DFT results

Task: estimate the DFT-r2SCAN result for Si4Ge2CSn [P3m1].
Answer: density of electronic states g(E) within roughly 0.4 eV on either side of the Fermi level 0.134 states/eV per atom